Computed values

RuAl(110) + 12.0 S/nm² (adsorbed on the bare surface), periodic surface cell, 1.00 nm² in area by r2SCAN+rVV10 (remark: a rebuilt layer, which a real surface needn't reach; from a provisional projection; r2SCAN+rVV10's magnetism here may be an artefact) -> S-Al ICOHP (avg.), added S attached to 2 Al -6.56 eV, ⟨ICOBI⟩(S–Al), added S, CN_Al = 2 0.95